When ordered Cd₀.₅Zn₀.₅Sb [P2₁/c] (temperature: 600, bands: hse06, carriers: electrons, doping: 19) is calculated with r2SCAN's bands fitted to HSE06's (with spin-orbit coupling), the bandgap of the input band structure (HSE06 with SOC) is 0.47 eV.

When Ga2 Te5 [I4/m] (temperature: 600, bands: hse06, carriers: holes, doping: 19) is calculated with r2SCAN's bands fitted to HSE06's (with spin-orbit coupling), the bandgap of the input band structure (HSE06 with SOC) is 1.44 eV.

We ran r2SCAN's bands fitted to HSE06's (with spin-orbit coupling) on ordered Sn₀.₂₅Ge₀.₅Si₀.₂₅ [I-42d] and found that its bandgap of the input band structure (HSE06 with SOC) is 0.92 eV.

We ran r2SCAN's bands fitted to HSE06's (with spin-orbit coupling) on Ba4 Bi2 Pt1 [I-42d] (temperature: 600, bands: hse06, carriers: electrons, doping: 19) and found that its bandgap of the input band structure (HSE06 with SOC) is 0.42 eV.

When As1 Cd1 Sb1 Zn1 [P2₁/c] is calculated with r2SCAN's bands fitted to HSE06's (with spin-orbit coupling), the bandgap of the input band structure (HSE06 with SOC) is 0.57 eV.

We ran r2SCAN's bands fitted to HSE06's (with spin-orbit coupling) on Ge1 Hf1 Ir2 Li2 Si1 Ti1 [P-4m2] (temperature: 900, bands: hse06, carriers: holes, doping: 19) and found that its bandgap of the input band structure (HSE06 with SOC) is 1.77 eV.

When Ag2 Si1 Te4 Zn1 [I-42m] (temperature: 600, bands: hse06, carriers: electrons, doping: 19) is calculated with r2SCAN's bands fitted to HSE06's (with spin-orbit coupling), the bandgap of the input band structure (HSE06 with SOC) is 0.75 eV.

When YGeTe3 [Cmc21] (temperature: 900, bands: hse06, carriers: holes, doping: 19) is calculated with r2SCAN's bands fitted to HSE06's (with spin-orbit coupling), the bandgap of the input band structure (HSE06 with SOC) is 1.00 eV.